Calculated properties

compound	case	functional	remark	reaction energy at infinite separation of the adsorbed species [eV]
bond-breaking step that turns adsorbed SiIOCH(CH3)2 into adsorbed SiOCH(CH3)2 plus iodine adatom on Si/Ti-terminated Ti5Si3(0001)	-	optB88-vdW//rev-vdW-DF2	not checked against measurements; the program warned about an electronic state	-0.76
the reaction SiH2I2* → SiH2I* + I* on Si-terminated Mo3Si(110) precovered with 3.7 PF3 per nm²	1.35 nm² cell	r2SCAN+rVV10//rev-vdW-DF2	not checked against measurements; the layer rearranges into a higher form than its reference, and a lower one may exist	-0.70
reaction Sc(N(CH3)2)* + H* → Sc* + HN(CH3)2* on Sc/Si-terminated ScSi(010) (axes c < a < b)	-	RPBE//rev-vdW-DF2	this method puts whole depositions too far uphill	1.13
dissociation of adsorbed Cp into adsorbed cyclo[CCHCHCHCH] and an adsorbed H atom on the Al-terminated NiAl(100) surface	-	RPBE//rev-vdW-DF2	not checked against measurements	0.24